DFT-PBEsol run on NbCoAl (space group Amm2), neutral Nb vacancy (next to 5 Al, 7 Co and 4 Nb), 36-atom cell finished: DOS within ~0.4 eV of EF = 0.922 states/eV per atom
DFT-r2SCAN run on W₆Mg₁₂O₂₉N (space group Cm, no. 8) finished: largest local magnetic moment (spin contribution) = 0.627 μB